Simulation summary

1. In(CN)(H₂O)₅²⁺ (aq), octahedral, singlet, ligand bound by 1 C; ligand, in any protonation state: cyanide: ωB97M-V/SMD//B3LYP-D4 with no outer waters IAO net charge q(In) 1.58 e, Σq_IAO over the CN ligand -0.50 e, mean q_IAO per H₂O ligand 0.18 e, most positive H atomic charge (IAO) 0.445 e
2. [InI₂(H₂O)₄]+ (solvent: water), distorted octahedral, singlet: ωB97M-V/SMD//B3LYP-D4 with no outer waters IAO net charge q(In) 1.12 e, average I ligand charge (IAO) -0.39 e, mean q_IAO per H₂O ligand 0.16 e, most positive H atomic charge (IAO) 0.440 e